α-quartz GeO2 (space group P3121), Se on O's site; HSE06 (remark: this charge state isn't settled); Se–O nearest-neighbour bond length for charge +4 1.75 angstrom; Δr(Se) from the lattice site, q = +4 1.04 angstrom; Se–O nearest-neighbour bond length for charge +3 1.71 angstrom; Δr(Se) from the lattice site, q = +3 1.28 angstrom; Se–O nearest-neighbour bond length for charge +2 1.90 angstrom; Δr(Se) from the lattice site, q = +2 1.23 angstrom